Calculated properties

NbCoSi₂ (space group P4/nmm) by PBEsol+SOC -> density of states within about 0.2 eV of the Fermi level 0.528 states/eV per atom
W₃Te (space group Pm3̄n), fixed Nb₃Te cell by GGA-PBEsol -> density of states within about 0.2 eV of the Fermi level 0.684 states/eV per atom
Y₃PdAl₃Ge₂ (space group P6̄2m) by WC -> density of states within about 0.2 eV of the Fermi level 0.455 states/eV per atom
OsTlOCl₄ (space group C2/m), (100) biaxial strain, ε = +2% by SCAN+rVV10 -> density of states within about 0.2 eV of the Fermi level 0.481 states/eV per atom
CrB-type yttrium monosilicide, (100) biaxial strain, ε = +1.5% by GGA-PBEsol -> density of states within about 0.2 eV of the Fermi level 0.566 states/eV per atom, mean Fermi velocity 4.156 10⁵ m/s, energy relative to the unstrained cell 5.599 meV/atom, mean in-plane stress, positive in tension 2.703 GPa
ordered Hf₀.₅Zr₁.₅P (space group I4mm) by PBEsol+SOC -> density of states within about 0.2 eV of the Fermi level 0.566 states/eV per atom
BaMg4Ge2Si (space group P4/mmm) by SG4 -> density of states within about 0.2 eV of the Fermi level 0.216 states/eV per atom
La₃SeS₂ (space group P3̄m1), fixed Y₃SeS₂ cell by GAM -> density of states within about 0.2 eV of the Fermi level 0.695 states/eV per atom
Ba₂HfTaO₆ (space group Fm3̄m) by r²SCAN -> density of states within about 0.2 eV of the Fermi level 0.204 states/eV per atom, shear modulus (Hill average) 98.93 GPa, Young's modulus (Hill average) 252.0 GPa, elastic constant C11 357.0 GPa, elastic constant C12 100.1 GPa, elastic constant C44 82.99 GPa
LaPd₂SbAs (space group Cmcm) by HISS -> density of states within about 0.2 eV of the Fermi level 0.232 states/eV per atom
CaScB₄ (space group P6/mmm) by HSE -> density of states within about 0.2 eV of the Fermi level 0.142 states/eV per atom, shear modulus (Hill average) 157.6 GPa, Young's modulus (Hill average) 355.3 GPa, elastic constant C11 420.7 GPa, elastic constant C12 45.11 GPa, elastic constant C13 39.54 GPa
V₄C₃ (space group C2/m) by vdW-DF3-opt1 -> density of states within about 0.2 eV of the Fermi level 0.569 states/eV per atom, energy relative to the Cmmm structure 35.50 meV/atom
Na₂NiZnO₄ (space group P2/m) by r²SCAN+rVV10 -> density of states within about 0.2 eV of the Fermi level 0.266 states/eV per atom
MoP (molybdenum phosphide) (space group Pnma) by HSE -> density of states within about 0.2 eV of the Fermi level 0.324 states/eV per atom
SnVS₃Se (space group P3m1), fixed SnTaS₃Se cell by r²SCAN+rVV10 -> density of states within about 0.2 eV of the Fermi level 0.488 states/eV per atom, spin polarisation near the Fermi level 79.71 %, largest spin moment on one atom 1.329 μB
TiNbGaAl (space group Pmmm), (100) biaxial strain, ε = +1% by GGA-PBEsol -> density of states within about 0.2 eV of the Fermi level 0.535 states/eV per atom, mean Fermi velocity 4.991 10⁵ m/s, energy relative to the unstrained cell 0.905 meV/atom, mean in-plane stress, positive in tension 1.083 GPa
Ag₂CdPbS₂Se₂ (space group Fmm2), sheared by +3.6% between the [100] and [010] axes by DFT-LDA -> density of states within about 0.2 eV of the Fermi level 0.283 states/eV per atom, energy relative to the unstrained cell 0.548 meV/atom, shear stress 0.196 GPa
NbTi2AlB (space group P4/mmm), on the lattice of HfTi2AlB by MS-B86bl -> density of states within about 0.2 eV of the Fermi level 0.646 states/eV per atom
Sc₂GaC (space group R3m), fixed Ti₂GaC cell by DFT-LDA -> density of states within about 0.2 eV of the Fermi level 0.595 states/eV per atom, mean Fermi velocity 3.473 10⁵ m/s
Mg₄CuAg₂ (space group R3̄m) by r²SCAN -> density of states within about 0.2 eV of the Fermi level 0.289 states/eV per atom
LaIr (space group R3̄m), fixed LaCo cell by MS-PBEl -> density of states within about 0.2 eV of the Fermi level 0.757 states/eV per atom, mean Fermi velocity 3.584 10⁵ m/s
Pt₂HfGe₂ (space group I4/mmm) by mBEEF -> density of states within about 0.2 eV of the Fermi level 0.432 states/eV per atom
MgScZr₂N (space group P4/mmm) by HSE -> density of states within about 0.2 eV of the Fermi level 0.356 states/eV per atom
LaMg2Ag4 (space group I4/mmm) by r²SCAN+rVV10 (remark: doubtful) -> density of states within about 0.2 eV of the Fermi level 0.529 states/eV per atom